Calculated properties

We ran r2SCAN on the lanthanum rhenium oxide La4Re6O19 [I23] and found that its Re-site μ_spin magnitude (incl. SOC) is 0.31 Bohr magnetons.

When the zinc plutonium bromide Zn2PuBr8 [C2/m] is calculated with r2SCAN+rVV10, the Pu-site μ_spin magnitude (incl. SOC) is 3.89 Bohr magnetons.

We ran r2SCAN on U2Pt2Sn intermetallic [P4_2/mnm] and found that its U-site μ_spin magnitude (incl. SOC) is 1.97 Bohr magnetons and its net spin moment with SOC is 0.09 μB per formula unit.

When CrCoIr2 intermetallic [Pmmn] is calculated with r2SCAN, the Cr-site μ_spin magnitude (incl. SOC) is 2.18 Bohr magnetons, the Co-site μ_spin magnitude (incl. SOC) is 2.02 Bohr magnetons, the Ir-site μ_spin magnitude (incl. SOC) is 0.49 Bohr magnetons and the net spin moment with SOC is 0.62 μB per formula unit.

When AgMn2I6 [P-31m] is calculated with r2SCAN+U+rVV10, the Mn-site μ_spin magnitude (incl. SOC) is 4.53 Bohr magnetons and the net spin moment with SOC is 9.19 μB per formula unit.

When SnNbMoO6 [P42nm] is calculated with r2SCAN+U, the Mo-site μ_spin magnitude (incl. SOC) is 1.74 Bohr magnetons.

We ran r2SCAN+rVV10 on the calcium silver plutonium chloride CaAgPuCl6 [P-31c] and found that its Pu-site μ_spin magnitude (incl. SOC) is 4.54 Bohr magnetons and its net spin moment with SOC is 4.86 μB per formula unit.

We ran r2SCAN on Ni3Pt2 intermetallic [Fdd2] and found that its Ni-site μ_spin magnitude (incl. SOC) is 0.87 Bohr magnetons, its Pt-site μ_spin magnitude (incl. SOC) is 0.34 Bohr magnetons and its net spin moment with SOC is 3.08 μB per formula unit.

We ran r2SCAN on Pd9PtCu2 intermetallic [P4/mmm] and found that its Pd-site μ_spin magnitude (incl. SOC) is 0.21 Bohr magnetons, its Pt-site μ_spin magnitude (incl. SOC) is 0.25 Bohr magnetons and its net spin moment with SOC is 2.08 μB per formula unit.

When the plutonium chloride PuCl3 [P6_3/m] is calculated with r2SCAN+U, the Pu-site μ_spin magnitude (incl. SOC) is 4.64 Bohr magnetons and the net spin moment with SOC is 4.85 μB per formula unit.

We ran r2SCAN+U on Ba2Ni3Fe8Sb2O22 [C2/m] and found that its Ni-site μ_spin magnitude (incl. SOC) is 1.61 Bohr magnetons and its net spin moment with SOC is 17.99 μB per formula unit.

When GdZnSbO [P4/nmm] is calculated with r2SCAN, the Gd-site μ_spin magnitude (incl. SOC) is 6.83 Bohr magnetons.

We ran r2SCAN on Na2TlPuF6 [R3] and found that its Pu-site μ_spin magnitude (incl. SOC) is 4.21 Bohr magnetons and its net spin moment with SOC is 4.86 μB per formula unit.

When PdIBr4 [P-1] is calculated with r2SCAN+rVV10, the Pd-site μ_spin magnitude (incl. SOC) is 0.50 Bohr magnetons.

We ran r2SCAN+rVV10 on KLiNpCl5 [C2/c] and found that its Np-site μ_spin magnitude (incl. SOC) is 3.56 Bohr magnetons and its net spin moment with SOC is 3.88 μB per formula unit.

When Ag2Ni2SbO6 [C2/m] is calculated with r2SCAN+U, the Ni-site μ_spin magnitude (incl. SOC) is 1.53 Bohr magnetons.

When the scandium plutonium chloride ScPuCl5 [C2/c] is calculated with r2SCAN+rVV10, the Sc-site μ_spin magnitude (incl. SOC) is 0.22 Bohr magnetons, the Pu-site μ_spin magnitude (incl. SOC) is 5.08 Bohr magnetons and the net spin moment with SOC is 5.86 μB per formula unit.

We ran r2SCAN+rVV10 on Li2PbPuCl8 [P-1] and found that its Pu-site μ_spin magnitude (incl. SOC) is 3.66 Bohr magnetons and its net spin moment with SOC is 3.85 μB per formula unit.

We ran r2SCAN on MgVPt2 intermetallic [P4/mmm] and found that its V-site μ_spin magnitude (incl. SOC) is 1.55 Bohr magnetons.

We ran r2SCAN on the platinum ruthenium oxide PtRuO4 [Cmmm] and found that its Ru-site μ_spin magnitude (incl. SOC) is 0.92 Bohr magnetons.

When BaCu2(TeO3)2Cl2 [P2_1] is calculated with r2SCAN, the Cu-site μ_spin magnitude (incl. SOC) is 0.65 Bohr magnetons.

When UPuFeIr intermetallic [F-43m] is calculated with r2SCAN, the U-site μ_spin magnitude (incl. SOC) is 1.13 Bohr magnetons, the Pu-site μ_spin magnitude (incl. SOC) is 4.39 Bohr magnetons, the Fe-site μ_spin magnitude (incl. SOC) is 2.86 Bohr magnetons, the Ir-site μ_spin magnitude (incl. SOC) is 0.28 Bohr magnetons and the net spin moment with SOC is 3.14 μB per formula unit.

We ran r2SCAN+rVV10 on Cs2TcI5Cl [I4mm] and found that its Tc-site μ_spin magnitude (incl. SOC) is 2.09 Bohr magnetons.

We ran r2SCAN on the rubidium potassium tungsten oxide Rb2K3WO6 [C2/m] and found that its O-site μ_spin magnitude (incl. SOC) is 0.16 Bohr magnetons and its net spin moment with SOC is 1.00 μB per formula unit.

We ran r2SCAN+rVV10 on the rubidium yttrium protactinium selenide Rb3Y3PaSe8 [R-3m] and found that its Pa-site μ_spin magnitude (incl. SOC) is 0.88 Bohr magnetons.

When Sc3In3UTe8 [R-3m] is calculated with r2SCAN+rVV10, the U-site μ_spin magnitude (incl. SOC) is 2.18 Bohr magnetons and the net spin moment with SOC is 2.24 μB per formula unit.

We ran r2SCAN on FeCo14Ir [Amm2] and found that its Fe-site μ_spin magnitude (incl. SOC) is 2.98 Bohr magnetons, its Co-site μ_spin magnitude (incl. SOC) is 1.93 Bohr magnetons, its Ir-site μ_spin magnitude (incl. SOC) is 0.71 Bohr magnetons and its net spin moment with SOC is 28.75 μB per formula unit.

When the gold chromium selenide AuCrSe4 [P2/m] is calculated with r2SCAN, the Cr-site μ_spin magnitude (incl. SOC) is 2.91 Bohr magnetons.

When NpO2Br2 [I4/mmm] is calculated with r2SCAN+rVV10, the Np-site μ_spin magnitude (incl. SOC) is 1.04 Bohr magnetons.

We ran r2SCAN+rVV10 on CaIn2UTe4 [P2/m] and found that its U-site μ_spin magnitude (incl. SOC) is 2.20 Bohr magnetons and its net spin moment with SOC is 2.11 μB per formula unit.

When the thallium uranium fluoride Tl2UF7 [C2/c] is calculated with r2SCAN+U, the U-site μ_spin magnitude (incl. SOC) is 0.79 Bohr magnetons.

When NiPd2Pt3 [C2/c] is calculated with r2SCAN, the Ni-site μ_spin magnitude (incl. SOC) is 1.21 Bohr magnetons, the Pd-site μ_spin magnitude (incl. SOC) is 0.21 Bohr magnetons, the Pt-site μ_spin magnitude (incl. SOC) is 0.25 Bohr magnetons and the net spin moment with SOC is 2.27 μB per formula unit.